First-principles data

compound  case  theory  remark  closest-contact distance between adsorbate S and surface O atoms not bonded to each other [Å]
BuSH adsorbed on bare α-MoO3(010)  coverage 0.77 per nm², intact  r2SCAN+rVV10  the gap nearly closes, so it's sensitive to the cell and method  3.17